Computed values

N on an O site at the (011) twin boundary of monoclinic HfO2, substituting on the most compressed O site, charge -1, one solute atom per 1.13 nm²
functional: r²SCAN
remark: not checked against measurements; no finite-size charge correction; the two grains differ in potential
E_seg vs. substitutional solute in bulk HfO2 (E_seg < 0: segregation favored): -0.19 eV